DFT results

crystal & symmetry & case & experimental value & functional & remark & mean electronic relative permittivity & long-wavelength refractive index (mean over directions) \\
\hline
ordered InSe0.5S0.5 & P-3m1 & - & - & PBE+D3(BJ) & doubtful & 7.913 & 2.813 \\
GeZr2O6 & Immm & - & - & DFT (LDA) & doubtful & 6.541 & 2.558 \\
hexagonal gallium mononitride & - & +3.6% biaxial strain in (11-20), no Poisson relaxation & unstrained GaN (P63mc): electronic permittivity = 5.5; unstrained GaN (wurtzite, P63mc): refractive index = 2.33 (visible range) & DFT-PBEsol & doubtful & 6.436 & 2.537 \\
lithium bismuthate & C2/m & - & - & DFT-PBEsol & doubtful & 4.677 & 2.163 \\